Simulation summary

Within hybrid DFT (HSE06), neutral He at an interstitial site (Heᵢ) in cubic barium difluoride (Fm3̄m, cubic) (Ba-rich limit, 24-atom supercell) is found to have an E_form of 0.17 eV.
Within SevenNet-l3i5+D3(BJ) (machine-learned potential), neutral B on the Al site (BAl) in rhombohedral NdAl₃B₄O₁₂ (40-atom cell, μi = μi(pure element)) is found to have an E_form of 4.09 eV.
Within DFT-PBEsol, neutral interstitial Ba (Baᵢ) in tetragonal BaHAt (P4/nmm, tetragonal) (24-atom cell, μi = μi(pure element)) (remark: doubtful) is found to have an E_form of 4.23 eV.
Neutral interstitial Au (Auᵢ) in tetragonal Sr₂AuAl₇ (P4mm, tetragonal) (40-atom cell, μi = μi(pure element)) was studied in r2SCAN+SOC (remark: doubtful: it includes the strain energy of another functional's geometry), where its E_form equals 1.03 eV.
Within SCAN+rVV10, a neutral Sn vacancy (VSn) in tetragonal Ag₆SnSb (P4/mmm, tetragonal) (32-atom cell, μi = μi(pure element)) (remark: doubtful: it includes the strain energy of another functional's geometry) is found to have an E_form of 1.15 eV.
Within DFT-PBEsol, neutral Y on the Mg site (YMg) in trigonal Mg₃Y₃PtGa₂ (P31m, trigonal) (27-atom cell, μi = μi(pure element)) is found to have an E_form of 0.21 eV.
A neutral Bi vacancy (VBi) (site 1 of 2) in trigonal Bi₂SbSe₃ (P3̄m1, trigonal) (36-atom cell, μi = μi(pure element)) was studied in HSE06+D3(BJ) (remark: doubtful: it includes the strain energy of another functional's geometry), where its E_form equals 3.20 eV.
Neutral Ta on the Hf site (TaHf) (site 1 of 2) in triclinic Hf₂Ta₃Mo₃C₈ (P1, triclinic) (32-atom cell, μi = μi(pure element)) was studied in DFT-PBEsol, where its E_form equals 0.64 eV.